Simulation summary

AM05 run on Nb3Se4 [P63/m] finished: mean density of states in a window of roughly ±0.4 eV centred on EF = 0.466 states/eV per atom
r2SCAN run on CsF4Fe [No. 129], v_Cs^{0} center (site 1 of 2), supercell size: 24 atoms (remark: not the ground state) finished: average outward breathing displacement of the defect's nearest neighbours = 0.079 angstrom, max. displacement of host atoms = 0.107 angstrom
r2SCAN+rVV10 run on H4PtSr2 [No. 139], Rh_Pt center, 1/5 substitution finished: cell spin magnetic moment = 1 μB
HSE03 run on hexagonal hafnium diboride (10-11) surface, 10.6 Å thick film finished: mean density of states in a window of roughly ±0.2 eV centred on EF = 0.212 states/eV per atom